Computed values

ruthenocene on a clean iridium (111) surface, coverage 0.98 per nm², intact
functional: vdW-DF2
remark: the same calculation in r2SCAN+rVV10 missed its lab check; partly dissociated, with a bond stretched by over 18%; at best metastable, as a reacted form is lower in r2SCAN+rVV10
adsorption energy (negative if bound): -0.78 eV

α-cristobalite SiO2(101) with 4.9 single silanols per nm², those unreacted O-H bonds that were held in place (4 per cell) around the step O-Ru(C5H5)* + H2O + H2O → O-Ru(OH)* + CpH + H2O (earlier: RuCp2 binds at O-H and loses Cp as CpH), 1.6 nm² cell
functional: finite-field PBEsol
remark: not checked against measurements; each bond is taken as a local mode
summed infrared intensity of their stretches (before the step, field normal to the surface): 13 km/mol

gas-phase dissociation MnCp(CO)2(NH3) → MnCp(CO)2 + NH3
functional: B2GP-PLYP-D3(BJ)//ωB97X-D3(BJ)
remark: not checked against measurements; the double hybrid and the other functionals disagree; a ground state's spin is unsure; spin-contaminated
bond dissociation energy at 0 K: 1.81 eV

Al(C2H5)3Cl* + NiCl* → Al(C2H5)2Cl* + Ni(C2H5)Cl* on Ni2Al3(10-11) (Al termination)
functional: optB88-vdW//rev-vdW-DF2
remark: this method puts whole depositions too far uphill
reaction energy (each species adsorbed separately): -0.35 eV

the reaction CH3OH* → CH3O* + H* on Mo(321) precovered with 2.7 CH2CHCH2 per nm², 1.11 nm² cell
functional: harmonic transition-state theory on optB88-vdW//rev-vdW-DF2
remark: the same calculation in rev-vdW-DF2 missed its lab check on clean surfaces' barriers; the layer rearranges into a higher form than its reference, and a lower one may exist
log10 of the backward rate constant in s⁻¹ (300 °C, per site at unit coverages): -2.9

amorphous InGaZnO_x (In/Ga/Zn molar ratio 10/1/1), O atom (bonded to 3 In and 1 Zn; 3.49 Å from the defect) at an O vacancy holding two H (charge +2; as one H on metal and a hydroxyl; the missing O was bonded to 3 In and 1 Ga; nearest metals Ga at 1.8 Å, In at 2.2 Å, In at 2.5 Å, In at 2.8 Å and In at 3.6 Å)
functional: r²SCAN
remark: such values missed their lab check; a learned potential made the glass; includes a lasting rearrangement of the glass
quadrupole coupling C_Q of ¹⁷O: 3.35 MHz
field-gradient asymmetry η: 0.73

a-HfO2 slab with a surface OH concentration of 6.7 per nm², reaction O-H* + Si2Cl6 → O-Si(SiCl3)Cl2* + HCl (first ligand exchange; SiCl3 = trichlorosilyl), 1.19 nm² cell
functional: rev-vdW-DF2//r²SCAN+rVV10
remark: not checked against measurements; one patch of a glass that a learned potential made
adsorption energy before reaction (negative if bound): -1.49 eV
reaction energy (from the separated reactants to the separated products, at the best site found): -0.95 eV

monoclinic zirconium oxide (P2_1/c), Al_Zr-N_O associate, charge -1, spin 1/2, on the O site with 3 Zr at a mean 2.09 Å, about C1 symmetry, nucleus: O with 4 Zr at 2.13 to 2.31 Å, 3.07 Å from the atom with the most spin
functional: r²SCAN on HSE06 geometries
remark: this charge is never the stable one; in a test radical the isotropic part was over 25% off the all-electron value
isotropic ¹⁷O hyperfine coupling a: -5.10 MHz
axial ¹⁷O hyperfine coupling b (A∥ = a + 2b): -2.20 MHz

hydroxylated hexagonal La2O3(0001) (10.0 OH/nm²), Cl atom (in AlClHO; bonded to Al; accepting an H bond from O) of the adsorbed product of the step O-AlCl2* + H2O → O-AlCl(OH)* + HCl (earlier: AlCl3 monomer binds at O-H and loses Cl as HCl), coverage 0.83 per nm²
functional: r²SCAN ΔSCF on r²SCAN+rVV10 geometries
remark: not checked against measurements; one of several forms of this termination; the surface is metastable, as it has a lower form; the product may have lower forms
initial-state part of the Cl 2p3/2 shift (relative to Cl bonded to Al in gaseous AlCl3): -2.29 eV

non-crystalline Ga-Zn oxide of metal composition Ga:Zn = 1:1, Ga atom (bonded to 6 O; to 5 O without the defect; 3.26 Å from the defect) at an O vacancy (charge +2; the missing O was bonded to 2 Ga and 1 Zn; nearest metals Zn at 1.6 Å, Ga at 2.2 Å, Ga at 2.6 Å, Zn at 3.2 Å and Ga at 3.3 Å)
functional: HSE06 on r²SCAN geometries
remark: such values missed their lab check; a learned potential made the glass; includes a lasting rearrangement of the glass
quadrupole coupling C_Q of ⁷¹Ga: 21.4 MHz

clean rutile GeO2(110), ordered monolayer of the sulfonic acid C8H18O3S (R-SO3H → RSO3* + H*, R = octyl, H* on a surface anion), 2.8 molecules per nm², 1 per cell
functional: rev-vdW-DF2
remark: sensitive to the slab's thickness
number of gauche bonds in the tails: 0 per cell
mean number of bonds to the surface: 2 per molecule
mean bond length from the molecule's O to the surface's Ge: 2.03 Å

nickel (Ni) (Fm-3m), unsupported 0.52-nm-thick nanosheet with (100) faces, made, 3 atomic layers
functional: PBEsol
density of states at the Fermi level: 1.67 states/(eV atom)

beta-gallia, Ca_Ga-V_O associate, charge +1, on the Ga site with 4 O at 1.84 to 1.87 Å, the O site with 3 Ga at 1.84 to 1.94 Å and the Ga site with 6 O at 1.94 to 2.07 Å, atom: Ga with 5 O at 1.83 to 2.31 Å, part of the defect
functional: HSE06 ΔSCF on r²SCAN geometries
remark: such values missed their lab check, which had only other elements
core-level Ga 2p binding-energy shift (relative to the mean over Ga's sites in the perfect crystal): 1.03 eV

prereaction complex for gas-phase formation of MoO(NH2)3Cl and HCl from MoO(NH2)2Cl2 and NH3 by protonolysis, singlet
functional: ωB97X-D3(BJ)
Mo-Cl distance (bond that the reaction breaks): 2.48 Å
Mo-Cl Mayer bond order (bond that the reaction breaks): 0.87
H-N distance (bond that the reaction breaks): 1.02 Å
H-N Mayer bond order (bond that the reaction breaks): 0.95
Mo-N distance (bond that the reaction forms): 2.29 Å
Mo-N Mayer bond order (bond that the reaction forms): 0.47

clean GaN(10-10), recoil ejection of Ga from the surface, kick along the outward normal to the Ga atom, which has 4 Ga-N bonds to the surface and lies 0.82 Å below the highest atom, 0.99 nm² cell at 0 K
functional: r²SCAN
remark: not checked against measurements
frozen-atom removal energy (to take neutral Ga far away with every atom frozen): 10.62 eV

SiO2 on InGaZnO4 (both amorphous, model 2), O atom (bonded to 1 N at 1.50 Å and 2 Si at 1.71 to 1.77 Å; bonded to the added N; 1.4 Å into the amorphous SiO2 from the interface) at an O vacancy with added N (charge +1; 1.6 Å into the amorphous SiO2 from the interface) in a stack
functional: HSE06 ΔSCF
remark: atoms' shifts narrowly missed their lab check; one small model of the interface; includes this model's interface dipole
core-level O 1s binding-energy shift (relative to the mean line inside the amorphous InGaZnO4 without the defect): 4.17 eV

pristine W(110), surface W atom (bonded to 10 W, and to 2 C of the adsorbate; 0.1 Å above the adsorbate-free surface's top heavy atom; one of 2 alike) beside intact adsorbed benzaldehyde, coverage 0.88 per nm²
functional: r²SCAN on r²SCAN+rVV10 geometries
Bader charge of W (ground state): 0.34 e
Bader charge of W (with the core hole, counting its charge): -0.26 e

Si3Ge (P-4m2) with Pb on 1.04% of the Si sites (3.8×10²⁰ cm⁻³), ordered alloy, periodic array of neutral dopants, site beside 2 Si and 2 Ge, at the undoped r2SCAN lattice, site symmetry mm2, no spin-orbit coupling
functional: r²SCAN
remark: the same calculation in HSE06 missed its lab check; another form is close in energy, and other methods may prefer it
theoretical change in the band gap on doping (between the host-like band edges): -0.033 eV

O vacancy–F complex in the interface region of SiO2 on Si(001), model no. 3, 5.6 Å into the amorphous SiO2 from interface 1
functional: r²SCAN
remark: one site in one model; not checked against measurements
binding energy (positive if bound) relative to interstitial F 5.2 Å into the amorphous SiO2 (Fermi level at the VBM of Si): 2.31 eV
binding energy (positive if bound) relative to interstitial F 5.2 Å into the amorphous SiO2 (Fermi level at mid-gap of Si): 1.55 eV
binding energy (positive if bound) relative to interstitial F 5.2 Å into the amorphous SiO2 (Fermi level at the CBM of Si): 0.83 eV

RuOF4* → RuF4* + O* on Ru(0001) precovered with 15.7 Zn/nm², cell cross-section 1.02 nm^2
functional: harmonic transition-state theory on rev-vdW-DF2
remark: this method missed its lab check on clean surfaces' barriers; the barrier may be far too high, as the path may not begin at the reactant's lowest pose; may be too fast, as any rise to the separated fragments isn't counted
log10 of the reaction probability per collision from the gas (300 °C): 0.0

Zr-site Y in amorphous Zr41Si11N48, mean over sites
functional: RPBE on r²SCAN geometries
remark: not checked against measurements; a learned potential made the glass
substitution energy (against bulk Y and bulk Zr): 0.24 eV

wurtzite AlN(0001) slab between two HfN(110) contacts held at equal potential, 8 cation planes thick, rock-salt HfN strained to fit the film, abrupt single-domain model, planes counted from the interface that the polarization points away from
functional: r²SCAN+rVV10
remark: not checked against measurements
density of states at the Fermi level in cation plane 7: 0.0018 per eV per cation
density of states at the Fermi level in cation plane 8: 0.0097 per eV per cation

regular O atom near the interface of amorphous SiO2 on rutile SnO2(101), 0.3 Å into the rutile SnO2 from interface 1, total charge +1, reaction: O-H → H on another O, sought towards the channel's middle
functional: HISS
remark: one path at one site in one model; not checked against measurements
reverse barrier: 1.27 eV

titanium (Ti) (P6_3/mmc), vacancy-mediated migration of rhodium, on Ti's site, paired with a vacancy of Ti
functional: optB86b-vdW on r²SCAN geometries
remark: the same calculation in r2SCAN missed its lab check on differences between solutes; a lower path may be missing
activation energy of diffusion with equilibrium vacancies: 2.65 eV
activation energy of diffusion at a fixed vacancy concentration: 0.47 eV

single In impurity atom in densified SiO2 glass, charge +2, mean over cells' lowest sites
functional: r²SCAN
remark: this method missed its lab check; the glass is a bond-switching model
distance from In to its nearest atom: 2.33 Å

ordered In0.25Al0.75As (P-43m), Ge_As defect, an ordered alloy
functional: DD-RSH-CAM
remark: this method missed its lab check on levels
emission width at 300 K (electron capture at charge 0): 0.30 eV

α-Al2O3 (R-3c), C on Al's site next to Y on Al's site, charge +2, spin 1/2, about C1 symmetry, nucleus: O with 4 Al at 1.88 to 2.05 Å, 2.34 Å from the atom with the most spin
functional: PBEsol on HSE06 geometries
isotropic ¹⁷O hyperfine coupling a: -22.4 MHz
axial ¹⁷O hyperfine coupling b (A∥ = a + 2b): -36.3 MHz
quadrupole coupling eQVzz/h of ¹⁷O: -1.68 MHz
net spin on the atom (in its Voronoi cell): 0.225 electrons

Os + Hg system (two neutral atoms in free space), lowest electronic state found, relative to the separate atoms
functional: scalar-relativistic Hartree-Fock
remark: not checked against measurements; lacks spin-orbit coupling, which matters here
interaction energy (1.2 Å apart): 141.7 eV
interaction energy (1.3 Å apart): 94.48 eV
interaction energy (1.4 Å apart): 64.15 eV
interaction energy (1.5 Å apart): 44.16 eV
interaction energy (1.6 Å apart): 30.84 eV
interaction energy (1.8 Å apart): 14.44 eV

germanium(II) telluride (GeTe) (R3m), polar rhombohedral structure, in biaxial tension in (11-20), equal strains in the plane, free along its normal
functional: RPBE
remark: past the first instability in r2SCAN
mean in-plane true stress (at 8% biaxial strain): 2.37 GPa
mean in-plane true stress (at 10% biaxial strain): 2.52 GPa
mean in-plane true stress (at 11% biaxial strain): 2.53 GPa
mean in-plane true stress (at 12% biaxial strain): 2.52 GPa
mean in-plane true stress (at 14% biaxial strain): 2.38 GPa

β-Si3N4 (0001) with surface densities of 6.0 nm⁻² for NH2 and 6.0 nm⁻² for NH, O atom (in C4H10O2Sb; bonded to C and Sb; one of 2 alike) of the adsorbed product of the step N-H* + Sb(OEt)3 → N-Sb(OEt)2* + EtOH, coverage 0.67 per nm²
functional: HSE06 ΔSCF on r²SCAN+rVV10 geometries
remark: its lab check passed, but had no case like this; the product may have lower forms; less sure, as electrons probably drifted into a level that the hole pulls down
core-level O 1s binding energy (from the vacuum level of the adsorbate-free surface, calibrated to one measured line): 535.28 eV

hafnium(IV) silicate (HfSiO4) (I4_1/amd), La_Hf-H_i associate, charge -1, spin 1/2, about C1 symmetry, nucleus: O with 1 Si at 1.63 Å, 1 Hf at 2.11 Å and 1 La at 2.50 Å, 1.91 Å from the atom with the most spin
functional: r²SCAN on HSE06 geometries
remark: this charge is never the stable one
quadrupole coupling eQVzz/h of ¹⁷O: -3.35 MHz
net spin on the atom (in its Voronoi cell): 0.157 electrons

gas-phase dissociation MoCl5(OSiMe3)⁻ → MoCl4(OSiMe3) + Cl⁻
functional: ωB97M-V//ωB97X-D3(BJ)
remark: not checked against measurements; far from the other functionals
dissociation energy at 0 K: 2.14 eV